Simulation summary

- AgCu4Yb (F-43m): r²SCAN unscreened plasma frequency 4.48 eV, square root of the mean-square Fermi velocity 4.08 ×10⁵ m/s, electrical resistivity times electron MFP 11.9 ×10⁻¹⁶ Ω m²
- SrMgCu (P-62m): r²SCAN unscreened plasma frequency 3.88 eV, square root of the mean-square Fermi velocity 4.64 ×10⁵ m/s, electrical resistivity times electron MFP 17.0 ×10⁻¹⁶ Ω m², minimum plasma frequency 3.54 eV, maximum plasma frequency 4.47 eV, resistivity × MFP along the best axis 14.1 ×10⁻¹⁶ Ω m²
- Sr2NiCu3Sb4 (P-4m2): r²SCAN unscreened plasma frequency 4.32 eV, square root of the mean-square Fermi velocity 6.00 ×10⁵ m/s, electrical resistivity times electron MFP 17.6 ×10⁻¹⁶ Ω m², minimum plasma frequency 2.82 eV, maximum plasma frequency 4.90 eV, resistivity × MFP along the best axis 14.1 ×10⁻¹⁶ Ω m²
- Al4Pd5Ti (P4/mmm): r²SCAN unscreened plasma frequency 5.76 eV, square root of the mean-square Fermi velocity 6.48 ×10⁵ m/s, electrical resistivity times electron MFP 10.3 ×10⁻¹⁶ Ω m², minimum plasma frequency 4.41 eV, maximum plasma frequency 6.32 eV, resistivity × MFP along the best axis 8.46 ×10⁻¹⁶ Ω m²
- ordered ScTe0.5Se0.5 (P63/mmc): r²SCAN unscreened plasma frequency 2.31 eV, square root of the mean-square Fermi velocity 3.50 ×10⁵ m/s, electrical resistivity times electron MFP 37.0 ×10⁻¹⁶ Ω m², minimum plasma frequency 1.59 eV, maximum plasma frequency 2.60 eV, resistivity × MFP along the best axis 30.3 ×10⁻¹⁶ Ω m²
- BaIn4Pd (Pmma): r²SCAN unscreened plasma frequency 4.02 eV, square root of the mean-square Fermi velocity 7.29 ×10⁵ m/s, electrical resistivity times electron MFP 23.1 ×10⁻¹⁶ Ω m², minimum plasma frequency 3.69 eV, maximum plasma frequency 4.30 eV, resistivity × MFP along the best axis 21.0 ×10⁻¹⁶ Ω m²
- Ga3InSn3 (P63/m): r²SCAN unscreened plasma frequency 7.05 eV, square root of the mean-square Fermi velocity 9.85 ×10⁵ m/s, electrical resistivity times electron MFP 10.3 ×10⁻¹⁶ Ω m², minimum plasma frequency 6.24 eV, maximum plasma frequency 8.45 eV, resistivity × MFP along the best axis 7.64 ×10⁻¹⁶ Ω m²
- YbGa4 (C2/m): r²SCAN unscreened plasma frequency 3.31 eV, square root of the mean-square Fermi velocity 5.75 ×10⁵ m/s, electrical resistivity times electron MFP 28.1 ×10⁻¹⁶ Ω m², minimum plasma frequency 2.31 eV, maximum plasma frequency 3.76 eV, resistivity × MFP along the best axis 22.7 ×10⁻¹⁶ Ω m²
- Lu3Mg2MnS8 (R-3m): r²SCAN unscreened plasma frequency 0.92 eV, square root of the mean-square Fermi velocity 1.87 ×10⁵ m/s, electrical resistivity times electron MFP 120 ×10⁻¹⁶ Ω m², minimum plasma frequency 0.84 eV, maximum plasma frequency 1.05 eV, resistivity × MFP along the best axis 93.1 ×10⁻¹⁶ Ω m²
- Pd3PtGe2 (Ibam): r²SCAN unscreened plasma frequency 2.85 eV, square root of the mean-square Fermi velocity 5.13 ×10⁵ m/s, electrical resistivity times electron MFP 34.6 ×10⁻¹⁶ Ω m², minimum plasma frequency 2.35 eV, maximum plasma frequency 3.12 eV, resistivity × MFP along the best axis 28.5 ×10⁻¹⁶ Ω m²
- CaGaMg14 (Amm2): r²SCAN unscreened plasma frequency 4.68 eV, square root of the mean-square Fermi velocity 6.68 ×10⁵ m/s, electrical resistivity times electron MFP 16.0 ×10⁻¹⁶ Ω m², minimum plasma frequency 4.23 eV, maximum plasma frequency 4.98 eV, resistivity × MFP along the best axis 14.5 ×10⁻¹⁶ Ω m²
- Ca4Ag3Au (P4/mmm): r²SCAN unscreened plasma frequency 6.05 eV, square root of the mean-square Fermi velocity 6.77 ×10⁵ m/s, electrical resistivity times electron MFP 10.3 ×10⁻¹⁶ Ω m², minimum plasma frequency 5.98 eV, maximum plasma frequency 6.20 eV, resistivity × MFP along the best axis 10.2 ×10⁻¹⁶ Ω m²
- La3CoSb (Pm-3m): r²SCAN+rVV10 unscreened plasma frequency 2.82 eV, square root of the mean-square Fermi velocity 3.55 ×10⁵ m/s, electrical resistivity times electron MFP 25.2 ×10⁻¹⁶ Ω m²
- Co2SiZr2 (C2/c): r²SCAN unscreened plasma frequency 2.68 eV, square root of the mean-square Fermi velocity 2.11 ×10⁵ m/s, electrical resistivity times electron MFP 16.0 ×10⁻¹⁶ Ω m², minimum plasma frequency 2.17 eV, maximum plasma frequency 3.16 eV, resistivity × MFP along the best axis 11.7 ×10⁻¹⁶ Ω m²
- LaPt3P (P4mm): r²SCAN unscreened plasma frequency 3.84 eV, square root of the mean-square Fermi velocity 4.43 ×10⁵ m/s, electrical resistivity times electron MFP 16.0 ×10⁻¹⁶ Ω m², minimum plasma frequency 3.74 eV, maximum plasma frequency 4.03 eV, resistivity × MFP along the best axis 15.4 ×10⁻¹⁶ Ω m²
- Nb3Ta6Zn (P21/m): r²SCAN unscreened plasma frequency 3.10 eV, square root of the mean-square Fermi velocity 2.57 ×10⁵ m/s, electrical resistivity times electron MFP 14.6 ×10⁻¹⁶ Ω m², minimum plasma frequency 2.82 eV, maximum plasma frequency 3.54 eV, resistivity × MFP along the best axis 12.1 ×10⁻¹⁶ Ω m²